DFT results

| formula | space group | system | method | result |
|---|---|---|---|---|
| Ca<sub>2</sub>TiNbO<sub>6</sub> | P2<sub>1</sub>/m, #11 | - | r2SCAN+U | rms vibrational amplitude of Ca in the a direction at 298 K 0.083 Å; rms displacement of Ca along the b axis at 298 K 0.089 Å; rms displacement of Ca along c at 298 K 0.081 Å; rms vibrational amplitude of Ti in the a direction at 298 K 0.061 Å; rms displacement of Ti along the b axis at 298 K 0.062 Å; rms displacement of Ti along c at 298 K 0.060 Å |
| LiN3·H2O | P63/mcm | - | r²SCAN | calculated energy gap 4.14 eV |
| Hf<sub>2</sub>ZrN | Cmmm, #65 | - | r²SCAN | electron–phonon coupling constant λ 0.30; percentage of the electron-phonon coupling constant λ from the three lowest branches 30 %; superconducting transition temperature 0.00 K; anisotropic T<sub>c</sub> 0.00 K; phonon-enhanced Sommerfeld coefficient 4.7 mJ/(K² mol of formula units); spin-summed Fermi-level DOS 0.39 per eV per atom |
| CuAu-ordered CuInTe2 | P-4m2 | - | HSE06+SOC | intrinsic σ/τ along the a axis at 300 K 4.4e-06 ×10¹⁸ per Ω m s; intrinsic σ/τ along the a axis at 600 K 0.0075 ×10¹⁸ per Ω m s; intrinsic σ/τ along the a axis at 900 K 0.12 ×10¹⁸ per Ω m s; undoped conductivity σ along lattice vector c divided by scattering time τ at 300 K 4.3e-06 ×10¹⁸ per Ω m s; undoped conductivity σ along lattice vector c divided by scattering time τ at 600 K 0.0074 ×10¹⁸ per Ω m s; undoped conductivity σ along lattice vector c divided by scattering time τ at 900 K 0.12 ×10¹⁸ per Ω m s |
| NaSbP<sub>2</sub>S<sub>6</sub> | P2<sub>1</sub>, #4 | - | r²SCAN | highest LO frequency of the IR-active modes 686 cm-1 |
| BaFeIrO<sub>6</sub> | P312, #149 | - | r2SCAN+U | atomic volume 14.9 Å^3/atom |
| Ba<sub>3</sub>Hf<sub>2</sub>O<sub>5</sub>S<sub>2</sub> | I4/mmm, #139 | absolute temperature 600 K | r²SCAN | phonon frequency at 50% of cumulative κ<sub>lat</sub> (grain size 100 nm) 85 cm-1; phonon frequency at 90% of cumulative κ<sub>lat</sub> (grain size 100 nm) 288 cm-1 |
| ordered ZrSe<sub>0.5</sub>S<sub>1.5</sub> | Pmn2<sub>1</sub>, #31 | electrons as charge carriers | HSE06+SOC | absolute Seebeck coefficient S(T = 300 K) at doping level N = 1e+18 cm⁻³ -611 μV K⁻¹; absolute Seebeck coefficient S(T = 300 K) at doping level N = 1e+19 cm⁻³ -414 μV K⁻¹; absolute Seebeck coefficient S(T = 300 K) at doping level N = 1e+20 cm⁻³ -227 μV K⁻¹; absolute Seebeck coefficient S(T = 300 K) at doping level N = 1e+21 cm⁻³ -92 μV K⁻¹ |
| MnVSbO6 | Pbcn | at 600 K | r2SCAN+U | upper cut-off frequency enclosing 50% of the integrated spectral thermal conductivity κ(ω) 79 cm-1; upper cut-off frequency enclosing 90% of the integrated spectral thermal conductivity κ(ω) 234 cm-1 |
| AgGaGeO4 | I-4 | - | HSE | electronic dielectric constant 3.11; refractive index (RI) 1.76; optical anisotropy Δn 0.020; sub-gap reflectivity R 0.076; electronic polarizability 10.2 Å³ per formula unit |
| Rb<sub>2</sub>Ga<sub>2</sub>P<sub>2</sub>S<sub>9</sub> | Pmn2<sub>1</sub>, #31 | - | r²SCAN | powder SHG coefficient 5.58 pm/V; maximum second-order NLO coefficient d for co-polarized fundamental and SH waves 9.17 pm/V; Miller's rule coefficient Δ 0.225 pm/V |
| TlSbP<sub>2</sub>Se<sub>6</sub> | P2<sub>1</sub>, #4 | - | r2SCAN and r2SCAN+rVV10 | highest LO frequency of the IR-active modes 514 cm-1 |
| WSe2 | P63mc | - | r2SCAN+rVV10 | percent change in lattice parameter a per 1% change in volume 0.10; percent c-axis strain at 1% volumetric strain 0.80 |
| Mg<sub>31</sub>ZnO<sub>32</sub> | Pm-3m, #221 | absolute temperature 600 K | r²SCAN | lattice thermal conductivity κ<sub>L</sub> 17 W/m·K; isotopically pure lattice thermal conductivity 17 W/m·K; lattice thermal conductivity κ<sub>L</sub> for 100 nm grains 10 W/m·K; lattice component of thermal diffusivity 4.0 mm²/s; isochoric volumetric heat capacity 4.11 MJ/(m³ K); heat-capacity-weighted relative anharmonic linewidth (% of phonon frequency) 2.2 |
| Hf<sub>4</sub>CN<sub>3</sub> | Pm-3m, #221 | - | r²SCAN | superconducting Tc (mu* = 0.10) 7.8 K; superconducting Tc (mu* = 0.16) 3.7 K |
| La<sub>2</sub>CuGaS<sub>5</sub> | Cmc2<sub>1</sub>, #36 | - | r²SCAN | Cu–S nearest-neighbor distance 2.22 Å; Ga–S nearest-neighbor distance 2.26 Å; La–S nearest-neighbor distance 2.87 Å |